compound & space group & method & remark & energy of mixing from Pd and Cu in the Fm-3m structure [meV/atom] \\
\hline
L10 CuPd & P4/mmm & DFT-r2SCAN & doubtful: the cell and its end members may not have kept one structure & -125.2 \\